Simulation summary

Compound, Space group, Functional, Width of the transparency window above the lowest plasmon [eV], Spectral bandwidth of optical hyperbolicity [eV], Chroma √(a*² + b*²), L* colour parameter, CIELAB red–green component, b*
ScHfTi2N4, P4/mmm, r2SCAN, 0.00, 0.00, 63, 78, 10, 62
Tl2Te2Br, I4/mmm, r2SCAN+rVV10, 0.04, 2.11, 48, 79, 0.00, 48
Y2ThSbO4, P4/mmm, r2SCAN+rVV10, 0.96, 1.65, 32, 40, 30, -10
KNi2Se2, I4/mmm, r2SCAN+rVV10, 0.67, 0.23, 12, 62, -5, -11
NaCuSb, F-43m, r2SCAN, 0.00, 0.00, 54, 62, 40, 36
TiOBr, Pmmn, r2SCAN, 0.31, 1.89, 40, 59, 27, 30
CaLuBe2B2, P-6m2, r2SCAN, 0.00, 0.13, 1, 84, 1, 0.00
NaCu2S2, R-3m, r2SCAN+rVV10, 0.94, 1.61, 45, 47, 44, 7
CsPa2S6, P4/mmm, r2SCAN+rVV10, 0.91, 0.00, 7, 58, 2, 6
Li8OF3, R-3m, r2SCAN+rVV10, 17.96, 2.67, 1, 84, 0.00, 1
Li2IrSi3, P6_3/mmc, r2SCAN, 0.00, 0.00, 3, 74, -3, 0.00
MgZr2CF4, P-3m1, r2SCAN+rVV10, 0.05, 2.09, 40, 76, 2, 40